First-principles data

| crystal | case | functional | remark | result |
|---|---|---|---|---|
| amorphous Al2O3 with 7.2 OH per nm² | surface Al atom (bonded to 2 O, and to 2 F of the adsorbate; 0.5 Å below the adsorbate-free surface's top heavy atom) beside reacted F2 (split into 2 × F (on Al)), coverage 0.90 per nm² | PBEsol ΔSCF on r2SCAN+rVV10 geometries | its lab check passed, but had no case like this; one small patch, and a learned potential made the glass; the surface is metastable, as it has a lower form; its calibration, in a metal, may not carry over; other products may be lower | core-level Al 2p3/2 binding energy (from the vacuum level of the adsorbate-free surface, calibrated to one measured line) 79.87 eV |
| bare (110) face of NiAl | surface Al atom (bonded to 6 Ni and 4 Al, and to F of the adsorbate; 0.1 Å above the adsorbate-free surface's top heavy atom; Al-Ni 2.46 to 2.62 Å, Al-Al 2.88 to 3.01 Å, Al-adsorbate F 1.70 Å; one of 2 alike) beside reacted SF6 (split into F3S (on Ni) and 3 × F (on Al)), coverage 1.08 per nm² | PBEsol ΔSCF on r2SCAN+rVV10 geometries | its lab check passed, but had no case like this; its calibration, in a metal, may not carry over; other products may be lower | core-level Al 2p3/2 binding energy (from the Fermi level, calibrated to one measured line) 72.76 eV |